bare Cu(111) surface versus a methylated amorphous SiO₂ surface used to model SiOCH, with 2.8 Si-CH₃ and 1.4 OH per nm², initial uptake of bis(ethylcyclopentadienyl)ruthenium after the inhibitor methanesulfonic acid (100 Pa; a layer with a one-molecule gap in each cell wherever it stays, which leaves SiOCH with none), precursor at 10 Pa
functional: transition-state theory on r2SCAN+rVV10 (no better than guessing on published processes)
remark: this method missed its lab check on sticking probabilities; first steps on ideal surfaces, not a film's selectivity; one patch of a glass that a learned potential made; the limits are for a further step that takes 1 s or no time; the slab may have a lower form; this approach missed its lab check on selectivity; uptake on Cu(111) is rough; uptake on SiOCH may be too high
lower limit of log10 of the uptake rate on Cu(111) over that on SiOCH (150 °C): 4.5
upper limit of log10 of the uptake rate on Cu(111) over that on SiOCH (150 °C): 8.4